First-principles data

When HfCl4 adsorbed on a full inhibitor layer of 3-hexyne (bound by hexyne + H* → C6H11*; 2.8 per nm²) on Cu2O(100) with 5.6 bridging OH per 100 Å² (model for the native oxide on copper) (1.43 nm² supercell) is calculated with r²SCAN+rVV10 (remark: it binds more strongly between the inhibitors), the shortest distance from the molecule's Cl to the surface's Cu is 2.60 Å, the shortest distance from the molecule's Hf to the surface's O is 2.12 Å, the height of the precursor's Hf above the undisturbed layer's top heavy atom is -2.0 Å and the net Bader charge of the adsorbed molecule is -0.10 e.